Simulation summary

compound & symmetry & case & observed & functional & remark & result \\
\hline
MgAg$_2$Sn & P4/mmm, #123 & - & - & r²SCAN & doubtful & Fermi velocity averaged over the Fermi surface 10.55 10⁵ m/s \\
MgSc$_2$Fe & P4/mmm, #123 & +2% biaxial strain in the (001) plane & - & GGA-PBEsol & doubtful & Fermi velocity averaged over the Fermi surface 3.092 10⁵ m/s; energy difference ΔE with respect to the unstrained lattice 6.860 meV atom⁻¹ \\
Pd$_3$Cd & Pm$\bar{3}$m, #221 & - & - & GGA-PBEsol & doubtful & Fermi velocity averaged over the Fermi surface 3.351 10⁵ m/s \\
In$_2$CuSn & Fm$\bar{3}$m, #225 & at 4 GPa & - & GGA-PBEsol & doubtful & Fermi velocity averaged over the Fermi surface 8.406 10⁵ m/s \\
Sc$_3$Cu & Pm$\bar{3}$m, #221 & - & - & GGA-PBEsol & - & Fermi velocity averaged over the Fermi surface 1.325 10⁵ m/s \\
Ag$_2$NiAu & P4/mmm, #123 & at 6 GPa & - & GGA-PBEsol & - & Fermi velocity averaged over the Fermi surface 4.881 10⁵ m/s \\
Ni2CuIn & P4/mmm & - & - & MGGAC & doubtful & Fermi velocity averaged over the Fermi surface 4.244 10⁵ m/s \\
hcp platinum & - & - & - & MS-PBEl & - & Fermi velocity averaged over the Fermi surface 4.117 10⁵ m/s; energy relative to the face-centred cubic (fcc) structure 66.67 meV atom⁻¹ \\
VAu & P2$_1$/m, #11 & - & - & LDA & doubtful & Fermi velocity averaged over the Fermi surface 3.151 10⁵ m/s \\
ruthenium monosilicide (RuSi) & P6$_3$/mmc, #194 & - & - & HSE06 & doubtful & Fermi velocity averaged over the Fermi surface 2.701 10⁵ m/s \\
L12 Ni$_3$Sn & - & +1% biaxial strain in the (001) plane & - & optB88-vdW & - & Fermi velocity averaged over the Fermi surface 1.410 10⁵ m/s \\
Pd$_3$Al & Cmmm, #65 & - & - & HSE06 & doubtful & Fermi velocity averaged over the Fermi surface 5.514 10⁵ m/s \\
MgPd$_2$Ag & Fm$\bar{3}$m, #225 & - & - & MS1 & doubtful & Fermi velocity averaged over the Fermi surface 10.09 10⁵ m/s \\
AuCu3-type lanthanum tristannide & - & - & - & AM05 & - & Fermi velocity averaged over the Fermi surface 6.394 10⁵ m/s \\
VMnAl$_2$ & P4/mmm, #123 & - & - & r²SCAN & doubtful & Fermi velocity averaged over the Fermi surface 3.813 10⁵ m/s; modulus of rigidity (Hill average) 87.02 GPa; VRH-averaged elastic modulus E 212.3 GPa; elastic stiffness coefficient c$_{11}$ 303.9 GPa; elastic stiffness coefficient c$_{12}$ 11.86 GPa; elastic stiffness coefficient c$_{13}$ 74.49 GPa \\
ordered Hf$_{0.5}$Zr$_{0.5}$N & P$\bar{6}$m2, #187 & - & - & HSE06 & doubtful & Fermi velocity averaged over the Fermi surface 6.968 10⁵ m/s \\
WCo$_2$Ni & P4/mmm, #123 & +1.2% uniaxial strain along [001] & - & GGA-PBEsol & - & Fermi velocity averaged over the Fermi surface 2.399 10⁵ m/s; energy difference ΔE with respect to the unstrained lattice 1.376 meV atom⁻¹; axial stress under uniaxial loading (tensile positive) 3.298 GPa \\
γ-ZrH & P42/mmc & -0.8% biaxial strain in the (001) plane & - & GGA-PBEsol & doubtful & Fermi velocity averaged over the Fermi surface 3.151 10⁵ m/s \\
iron monosilicide (FeSi) & Pm$\bar{3}$m, #221 & -1% uniaxial strain along [001] & - & GGA-PBEsol & doubtful & Fermi velocity averaged over the Fermi surface 1.668 10⁵ m/s \\
B11 TiAg & P4/nmm & - & - & r²SCAN & doubtful & Fermi velocity averaged over the Fermi surface 2.748 10⁵ m/s \\
Co$_2$CuIn & P4/mmm, #123 & - & - & MGGAC & doubtful & Fermi velocity averaged over the Fermi surface 4.872 10⁵ m/s \\
Fe$_2$NiPd & P4/mmm, #123 & - & - & SCAN+rVV10 & doubtful & Fermi velocity averaged over the Fermi surface 5.190 10⁵ m/s \\
yttrium bismuthide (YBi) & Pm$\bar{3}$m, #221 & on the lattice of ScBi & - & SCAN & doubtful & Fermi velocity averaged over the Fermi surface 3.609 10⁵ m/s \\
ordered Sn$_{0.5}$Ge$_{0.5}$ & C2/m, #12 & -1.2% biaxial strain in the (010) plane & - & r²SCAN & doubtful & Fermi velocity averaged over the Fermi surface 9.349 10⁵ m/s \\
AgInBi & R3m & - & - & GGA-PBEsol & doubtful & Fermi velocity averaged over the Fermi surface 9.905 10⁵ m/s \\
Ti$_3$In & P4/mmm, #123 & - & - & r²SCAN+SOC & doubtful & Fermi velocity averaged over the Fermi surface 2.448 10⁵ m/s \\
NbAu$_2$ & P6/mmm, #191 & -4.5% biaxial strain in the (11-20) plane, other dimensions held & - & rev-vdW-DF2 & doubtful & Fermi velocity averaged over the Fermi surface 6.020 10⁵ m/s \\
WRhNi2 & I4/mmm & -0.5% biaxial strain in the (100) plane & - & r²SCAN & - & Fermi velocity averaged over the Fermi surface 3.448 10⁵ m/s; energy difference ΔE with respect to the unstrained lattice 0.602 meV atom⁻¹; average in-plane stress (σ$_{xx}$ + σ$_{yy}$)/2 (tensile > 0) -1.552 GPa \\
ZrPo & P63/mmc & - & - & r²SCAN+SOC & - & Fermi velocity averaged over the Fermi surface 1.699 10⁵ m/s \\
CoNi$_3$ & P$\bar{6}$m2, #187 & - & CoNi3 (Fm-3m): ordered moment 1.9 μB (for Co, neutron diffraction) & LDA & - & Fermi velocity averaged over the Fermi surface 2.511 10⁵ m/s; spin polarization near the Fermi level -76.07 %; largest local magnetic moment (spin contribution) 1.634 Bohr magnetons \\
platinum monogermanide (PtGe) & P6$_3$/mmc, #194 & on the lattice of NiGe & - & GGA-PBEsol & doubtful & Fermi velocity averaged over the Fermi surface 11.19 10⁵ m/s \\
TaNi & Pm$\bar{3}$m, #221 & - & - & SG4 & doubtful & Fermi velocity averaged over the Fermi surface 3.429 10⁵ m/s \\